DFT results

1. unpassivated a-HfO<sub>2</sub> slab without adsorbates, reaction MoF6 → MoF5* + F*, lateral cell area 1.19 nm², under 10 Pa of gas: transition-state theory on HSE06-D3(BJ)//r2SCAN+rVV10 (remark: r2SCAN+rVV10 missed its lab check on sticking probabilities; a higher saddle may lie on the way; a lower, reacted state exists; an upper limit; includes a rearrangement of the surface; no saddle was found; one patch of a glass that a learned potential made) log10 of the site-normalized net reaction rate in s⁻¹ at 150 °C, with competing channels neglected 4.2, log10 of the site-normalized net reaction rate in s⁻¹ at 250 °C, with competing channels neglected 4.2, log10 of the site-normalized net reaction rate in s⁻¹ at 350 °C, with competing channels neglected 4.2, log10 of the site-normalized net reaction rate in s⁻¹ at 450 °C, with competing channels neglected 4.1